Simulation summary

RPBE//r²SCAN+rVV10 predicts that the reaction GeH3SiH3(g) → GeH3* + SiH3* (dissociative adsorption) at two neighbouring rebonded atoms at a step's foot (bare Si and bare Si) on otherwise H-covered Si(001)-2×1 with rebonded SB steps (4.73 nm² cell) (remark: r2SCAN+rVV10 missed its lab check on barriers; other bonds change too; the product isn't quite the equation's) has an activation energy of the reverse reaction of 1.13 eV.